Calculated properties

Q: What does DFT (r2SCAN) give for MoPt₂ (Immm)?
A: The planar-surface αs is 34 %, the −ε′/ε″ (633 nm) is 0.00, the reflectance R at λ = 633 nm is 60 % and the daylight transmittance at a film thickness of 10 nm is 10 %.

Q: What does DFT (r2SCAN) give for SrPt2Al2 (I4/mmm)?
A: The planar-surface αs is 30 %, the −ε′/ε″ (633 nm) is 1.10, the reflectance R at λ = 633 nm is 74 % and the daylight transmittance at a film thickness of 10 nm is 35 %.

Task: estimate the DFT (r2SCAN) result for Ir₃Pd₃Pt₄H₂ (R3̄m).
Answer: planar-surface αs 21 %, −ε′/ε″ (633 nm) 0.93, reflectance R at λ = 633 nm 76 %, daylight transmittance at a film thickness of 10 nm 18 %, reflectance difference between polarizations at 633 nm 1 points and mean interband contribution to Im ε between 800 and 2500 nm 76.4

Task: estimate the DFT (r2SCAN) result for Mg₂HgAl (P4/mmm).
Answer: planar-surface αs 15 %, −ε′/ε″ (350 nm) 2.89, reflectance R at λ = 350 nm 84 %, daylight transmittance at a film thickness of 10 nm 21 %, reflectance difference between polarizations at 350 nm 0 points and intermediate-to-maximum principal plasma frequency ratio 0.97

Task: estimate the DFT (r2SCAN) result for Pd₂CuIn (I4/mmm).
Answer: planar-surface αs 33 %, −ε′/ε″ (633 nm) 0.42, reflectance R at λ = 633 nm 59 %, daylight transmittance at a film thickness of 10 nm 31 %, reflectance difference between polarizations at 633 nm 10 points and intermediate-to-maximum principal plasma frequency ratio 0.72

Task: estimate the DFT (r2SCAN) result for BaIn₂Pb₂ (C2/m).
Answer: planar-surface αs 36 %, −ε′/ε″ (532 nm) 0.33, reflectance R at λ = 532 nm 63 %, daylight transmittance at a film thickness of 10 nm 19 % and reflectance difference between polarizations at 532 nm 19 points

Task: estimate the DFT (r2SCAN) result for Pt2Ga3 (P-3m1).
Answer: planar-surface αs 44 %, −ε′/ε″ (633 nm) 0.00, reflectance R at λ = 633 nm 47 %, daylight transmittance at a film thickness of 10 nm 22 %, reflectance difference between polarizations at 633 nm 5 points and intermediate-to-maximum principal plasma frequency ratio 1

Q: What does DFT (r2SCAN) give for LiAu₂Zn (Fm3̄m)?
A: The planar-surface αs is 15 %, the −ε′/ε″ (633 nm) is 2.49, the reflectance R at λ = 633 nm is 85 % and the daylight transmittance at a film thickness of 10 nm is 34 %.

Task: estimate the DFT (r2SCAN) result for LiIrSn₄ (I4/mcm).
Answer: planar-surface αs 41 %, −ε′/ε″ (250 nm) 0.66, reflectance R at λ = 250 nm 59 % and daylight transmittance at a film thickness of 10 nm 16 %

Q: What does DFT (r2SCAN) give for BaAu₂Sn₂ (P4/nmm)?
A: The planar-surface αs is 39 %, the −ε′/ε″ (555 nm) is 0.33, the reflectance R at λ = 555 nm is 55 %, the daylight transmittance at a film thickness of 10 nm is 34 % and the reflectance difference between polarizations at 555 nm is 14 points.

Task: estimate the DFT (r2SCAN) result for Li₂Ni₁₂P₇ (P6̄).
Answer: planar-surface αs 42 %, −ε′/ε″ (633 nm) 0.13, reflectance R at λ = 633 nm 54 %, daylight transmittance at a film thickness of 10 nm 28 %, reflectance difference between polarizations at 633 nm 12 points and intermediate-to-maximum principal plasma frequency ratio 0.66

Task: estimate the DFT (r2SCAN) result for Pb₂SbTe (R3̄m).
Answer: planar-surface αs 32 %, −ε′/ε″ (300 nm) 2.11, reflectance R at λ = 300 nm 74 %, daylight transmittance at a film thickness of 10 nm 10 % and reflectance difference between polarizations at 300 nm 1 points